DFT results

Formula; Space group; Case; observed; Method; Remark; Result
trigonal C3 Si2 Ta1; P3m1; [0001] axis strained by +3%, remaining dimensions unchanged; -; GGA-PBEsol; -; "density of states within about 0.2 eV of the Fermi level 0.425 states/eV per atom; energy relative to the unstrained cell 13.57 meV/atom; uniaxial stress, positive in tension 12.18 GPa"
anti-CdI2-type Ti2O; P-3m1; (0001) biaxial strain, ε = +0.5%; -; GGA-PBE; -; density of states within about 0.2 eV of the Fermi level 0.363 states/eV per atom
CrTaSe4 (chromium tantalum selenide); -; atomically thin sheet, +1.6% uniaxial strain along the shortest lattice vector, other dimensions fixed; -; GGA-PBEsol; -; "density of states within about 0.2 eV of the Fermi level 0.399 states/eV per atom; spin polarisation near the Fermi level 13.69 %; largest spin moment on one atom 2.532 μB; energy relative to the unstrained cell 1.682 meV/atom; uniaxial stress, positive in tension 1.042 N/m"
CsCl-type InTe; -; -; -; LDA; doubtful; "density of states within about 0.2 eV of the Fermi level 0.610 states/eV per atom; mean Fermi velocity 7.487 10⁵ m/s"
trigonal Cl1 Mn2 P1; P3m1; AFM, alternating (11-20) planes; -; TPSS; -; "density of states within about 0.2 eV of the Fermi level 0.535 states/eV per atom; largest spin moment on one atom 3.397 μB"
B2 MgAu; Pm-3m; under 10 GPa pressure; -; LDA; -; "density of states within about 0.2 eV of the Fermi level 0.266 states/eV per atom; mean Fermi velocity 13.65 10⁵ m/s"
Pb2FeNbO6; P4/mmm; -; PbFe0.5Nb0.5O3 (alloy, rhombohedral perovskite, R3): ordered moment = 2.55 μB (polycrystal, for Fe, 4.2 K, neutron diffraction); GGA-PBEsol; -; "density of states within about 0.2 eV of the Fermi level 0.325 states/eV per atom; spin polarisation near the Fermi level -48.32 %; largest spin moment on one atom 2.938 μB"
monoclinic CoPtPd2Si4 (cobalt platinum palladium silicide); Pm; -; -; GGA-PBE; -; density of states within about 0.2 eV of the Fermi level 0.267 states/eV per atom
orthorhombic Fe-Co-Pd-Ni compound FeCoPdNi; Pmmm; (100) biaxial strain, ε = -3%; -; r²SCAN; -; "density of states within about 0.2 eV of the Fermi level 0.469 states/eV per atom; spin polarisation near the Fermi level -44.03 %; largest spin moment on one atom 3.120 μB"
rhombohedral Fe2Co4PbSi (iron cobalt lead silicide); R-3m; -; -; GGA-PBEsol; -; "density of states within about 0.2 eV of the Fermi level 0.646 states/eV per atom; spin polarisation near the Fermi level -26.16 %; largest spin moment on one atom 2.729 μB"
tetragonal HfVO4 (hafnium vanadium oxide); I-4m2; initialized in the F222 phase; -; LDA; -; "density of states within about 0.2 eV of the Fermi level 0.536 states/eV per atom; spin polarisation near the Fermi level 88.69 %; largest spin moment on one atom 0.872 μB; energy relative to the I-4m2 structure 0.03 meV/atom"
hexagonal CdGa2SnO6 (cadmium gallium tin oxide); P-6m2; under 9 GPa pressure; -; GGA-PBE; -; density of states within about 0.2 eV of the Fermi level 0.103 states/eV per atom
orthorhombic Ni2AlAs (nickel aluminum arsenide); Pmc21; +3% equibiaxial strain in (100), other strain components zero; -; PW91; -; "density of states within about 0.2 eV of the Fermi level 0.424 states/eV per atom; energy relative to the unstrained cell 19.84 meV/atom; mean in-plane stress, positive in tension 7.195 GPa"
tetragonal F2 Nb1 Te1; P4/mmm; (001) biaxial strain, ε = +3.6%; -; LDA; -; "density of states within about 0.2 eV of the Fermi level 0.591 states/eV per atom; mean Fermi velocity 4.483 10⁵ m/s; energy relative to the unstrained cell 38.67 meV/atom; mean in-plane stress, positive in tension 7.593 GPa"
hcp Re; P63/mmc; -; -; LDA; -; "density of states within about 0.2 eV of the Fermi level 0.876 states/eV per atom; mean Fermi velocity 5.453 10⁵ m/s"
rhombohedral NaAg4As2 (sodium silver arsenide); R-3m; -; -; PBE+D3(BJ); -; density of states within about 0.2 eV of the Fermi level 0.302 states/eV per atom
In2GaAs2Sb; P-3m1; -; -; WC; -; density of states within about 0.2 eV of the Fermi level 0.507 states/eV per atom
hcp Tc; -; under 5 GPa pressure; Tc (P63/mmc) at ambient pressure: melting point = 2200 °C; GGA-PBEsol; -; "density of states within about 0.2 eV of the Fermi level 0.985 states/eV per atom; mean Fermi velocity 5.459 10⁵ m/s; melting point 2596 K"
tetragonal Li-Mg-Bi compound Li2MgBi; P4/mmm; -; -; r²SCAN; -; "density of states within about 0.2 eV of the Fermi level 0.210 states/eV per atom; mean Fermi velocity 8.886 10⁵ m/s"
rhombohedral ordered Ge0.2Sn0.8; R-3m; uniaxial strain ∥ [010]: -1.2%; -; GGA-PBEsol; -; density of states within about 0.2 eV of the Fermi level 0.080 states/eV per atom
hcp Sn; P63/mmc; at 3 GPa; -; LDA; -; density of states within about 0.2 eV of the Fermi level 0.506 states/eV per atom
Cd2MoSiO6; Fm-3m; -; -; LDA; -; "density of states within about 0.2 eV of the Fermi level 0.437 states/eV per atom; spin polarisation near the Fermi level 19.69 %; largest spin moment on one atom 0.805 μB"
tetragonal K2AuInI6 (potassium gold indium iodide); P4/mmm; under 4 GPa pressure; -; GGA-PBE; doubtful; density of states within about 0.2 eV of the Fermi level 0.102 states/eV per atom
Re2N3F3; C2; -; -; r2SCAN+rVV10; doubtful; density of states within about 0.2 eV of the Fermi level 0.104 states/eV per atom